ZnGeO2 (Cmc21); PBE; volume per atom 12.3 A^3/atom
Mn3Ni3AsP2 (P-6), -2.4% biaxial strain in the (0001) plane; PBEsol; mean density of states in a window of roughly ±0.2 eV centred on EF 0.541 states/eV per atom; spin polarisation of the electronic states near the Fermi level -55.50 %; maximum spin magnetic moment on a single atom 2.186 Bohr magnetons; elastic strain energy 13.48 meV/atom; mean in-plane normal stress in the tension-positive convention -7.970 GPa
LiScO₂ (No. 92); MACE-MPA-0 (machine-learned potential); ΔEf -2.97 eV atom⁻¹
CuPt-ordered In₀.₅Ga₀.₅As (No. 160), +1% biaxial strain parallel to (0001); PBE (remark: without LO-TO splitting); highest optical phonon frequency at Γ 232 cm⁻¹
Pd2CrNiO4 (P2/m); SevenNet-0 (machine-learned potential); VRH shear modulus G 24.58 GPa; isotropic Young's modulus in the Voigt–Reuss–Hill (VRH) scheme 68.74 GPa
BeY2P2S (P-6m2); revTPSS; calculated VBM–CBM gap 1.04 eV
β-InGaO₃; PBE; calculated direct band gap 1.459 eV; vs experiment: band gap = 3.3 eV (β-Ga2O3 type, approximate)
Zr₃NbC₄ (No. 166); PBEsol; mean density of states in a window of roughly ±0.2 eV centred on EF 0.269 states/eV per atom